DFT results

Mo1 Nb3 Se8 (space group Pm) | r2SCAN+rVV10 | maximum local magnetic moment: 0.50 μ_B | μ0M: 0.00 T | magnitude of the spin polarization at the Fermi level: 0.00 % | energy change from FM to the most stable non-FM ordering: -5 meV per magnetic atom